{"formula": "Ce2Br5 (cerium bromide)", "sg": "P2_1/m", "xc": "r2SCAN+U", "energy above hull [meV/atom]": 0.0, "density [g/cm³]": 4.91}
{"formula": "zinc germanium dinitride (ZnGeN2)", "sg": "I-42d", "xc": "DFT (r2SCAN)", "energy above hull [meV/atom]": 6, "cohesive energy [eV/atom]": 4.06, "density [g/cm³]": 6.09}